{"formula": "Ca₂Pt₇GaP₃", "sg": "#119", "xc": "r²SCAN", "resistivity times mean free path along worst axis [×10⁻¹⁶ Ω m²]": 221}
{"formula": "Sr2Pt3AgZn4", "sg": "P-4m2", "xc": "r²SCAN", "resistivity times mean free path along worst axis [×10⁻¹⁶ Ω m²]": 29.8}
{"formula": "SrNiHf2N4", "sg": "Cmcm", "xc": "r²SCAN", "resistivity times mean free path along worst axis [×10⁻¹⁶ Ω m²]": 412}
{"formula": "Y₆AlTe₅", "sg": "#12", "xc": "r²SCAN+rVV10", "resistivity times mean free path along worst axis [×10⁻¹⁶ Ω m²]": 25.1}
{"formula": "CuMnSn₂Se₅", "sg": "#36", "xc": "r²SCAN", "resistivity times mean free path along worst axis [×10⁻¹⁶ Ω m²]": 69.5, "spin polarisation of current [%]": 39}
{"formula": "ordered RuTe₁.₅Se₀.₅", "sg": "#6", "xc": "r²SCAN+rVV10", "resistivity times mean free path along worst axis [×10⁻¹⁶ Ω m²]": 118}
{"formula": "Sc₂RuCuGa₄", "sg": "#38", "xc": "r²SCAN", "resistivity times mean free path along worst axis [×10⁻¹⁶ Ω m²]": 25.5}
{"formula": "Y₃FeSi₃", "sg": "#12", "xc": "r²SCAN", "resistivity times mean free path along worst axis [×10⁻¹⁶ Ω m²]": 73.5}
{"formula": "Sc₅CoPt₂In₂", "sg": "#127", "xc": "r²SCAN", "resistivity times mean free path along worst axis [×10⁻¹⁶ Ω m²]": 27.0}
{"formula": "Ni₇Sn₃", "sg": "#12", "xc": "r²SCAN", "resistivity times mean free path along worst axis [×10⁻¹⁶ Ω m²]": 19.7}
{"formula": "ScTa₄C₄", "sg": "#87", "xc": "r²SCAN", "resistivity times mean free path along worst axis [×10⁻¹⁶ Ω m²]": 33.3}
{"formula": "Cu₂Au₇Al₂", "sg": "#12", "xc": "r²SCAN", "resistivity times mean free path along worst axis [×10⁻¹⁶ Ω m²]": 15.5}